Calculated properties

Compound  Symmetry  Case  Method  Surface energy [J/m²]
CsTeF$_{5}$ (100)  No. 62  -  r2SCAN+rVV10  0.19
antifluorite Be$_{2}$C (111)  -  -  r2SCAN  1.52
Hf5Sn3B  P63/mcm  (0001) surface  r2SCAN  1.77
Sc3TiNi4  P4/mmm  (104) surface, no spin  r2SCAN  1.54
Ru$_{3}$MnTi$_{4}$ (210)  No. 123  -  r2SCAN  2.79
Mo$_{3}$Ta$_{2}$Si (21$\bar{3}$0)  No. 194  -  r2SCAN+rVV10  3.17
GaZn$_{2}$Ca (001)  No. 62  -  r2SCAN  0.84
Cr$_{4}$Al$_{3}$ScMg$_{4}$S$_{16}$ (001)  No. 10  -  r2SCAN  0.69
Y2Pt3In5  Cmc21  (150) surface  r2SCAN  1.16
Hf$_{3}$YN (221)  No. 221  -  r2SCAN  1.46
SnHgCuAgTe$_{4}$ (121)  No. 82  -  r2SCAN+rVV10  0.45
BiBa$_{3}$O (100)  No. 221  -  r2SCAN+rVV10  0.47